First-principles data

Compound  Space group  Functional  Result
Ca3Cu12FeSn16O48  Cm  HSE06  D_calc 6.68 g/cm3; ΔE vs. competing phases 43 meV/atom
Na2CuF4  P21/c  r2SCAN+U+rVV10  D_calc 3.75 g/cm3; ΔE vs. competing phases -16 meV/atom
WSi35C36  P3m1  r2SCAN  D_calc 3.53 g/cm3; ΔE vs. competing phases 63 meV/atom; cohesive energy E_c 6.42 eV/atom
Sr3Lu4O9  R3  r2SCAN+rVV10  D_calc 7.57 g/cm3; ΔE vs. competing phases 64 meV/atom; cohesive energy E_c 6.67 eV/atom
CaBi16Ni7O48  C2/m  r2SCAN+U  D_calc 8.23 g/cm3; ΔE vs. competing phases 22 meV/atom; N(E_F) 0.02 per eV per atom
RbTmW2O8  P-1  HSE06  D_calc 7.86 g/cm3
KLaCuTe4  P4/nmm  r2SCAN+rVV10  D_calc 5.96 g/cm3; ΔE vs. competing phases 4 meV/atom; cohesive energy E_c 3.80 eV/atom; N(E_F) 0.36 per eV per atom
Cu8AlSi2  P-3m1  r2SCAN  D_calc 7.22 g/cm3; ΔE vs. competing phases 40 meV/atom; cohesive energy E_c 4.09 eV/atom; N(E_F) 0.20 per eV per atom